spinel magnesium scandium sulfide, I-42d starting geometry / MS2 (remark: doubtful: it includes the strain energy of another functional's geometry) / E<sub>form</sub> -2.01 eV atom⁻¹